Calculated properties

crystal	system	functional	remark	lower limit of log10 of the uptake rate on Cu(111) over that on SiO2 (150 °C)	lower limit of log10 of the uptake rate on Cu(111) over that on SiO2 (250 °C)	upper limit of log10 of the uptake rate on Cu(111) over that on SiO2 (150 °C)	upper limit of log10 of the uptake rate on Cu(111) over that on SiO2 (250 °C)
clean Cu(111) vs. amorphous SiO2 with 4.1 OH/nm²	initial uptake of dichlorobis(cyclopentadienyl)hafnium after the inhibitor bis(dimethylamino)dimethylsilane (100 Pa; a layer with a one-molecule gap in each cell wherever it stays), precursor at 10 Pa	transition-state theory on rev-vdW-DF2//r²SCAN+rVV10 (no better than guessing on published processes)	this method missed its lab check on sticking probabilities; first steps on ideal surfaces, not a film's selectivity; one patch of a glass that a learned potential made; the limits are for a further step that takes 1 s or no time; the reference surface relaxed to a lower form; the slab has a lower form; this approach missed its lab check on selectivity; uptake on Cu(111) may be too high; uptake on SiO2 may be too high	1.9	0.3	8.9	7.3